DFT results

According to GGA-PBEsol, TiIrO4 [Cmmm] (-1% uniaxial strain along [001]) (remark: without LO-TO splitting) has a top optical phonon of 772 cm⁻¹.